Calculated properties

Formula & Case & Functional & Remark & Electric quadrupole coupling constant C_Q of the O-17 nucleus [MHz] & Quadrupolar asymmetry \\
\hline
a-InGaZnO4 (cooling rate 270 K/ps) & O atom (bonded to 1 In and 3 Zn; 3.91 Å from the defect) at an O vacancy holding one H (charge +1; as H on metal; the missing O was bonded to 2 In and 2 Zn; nearest metals Zn at 2.0 Å, Zn at 2.0 Å, In at 2.1 Å, Zn at 3.2 Å and Ga at 3.3 Å) & r2SCAN & such values missed their lab check; a learned potential made the glass; includes a lasting rearrangement of the glass & 3.13 & 0.82 \\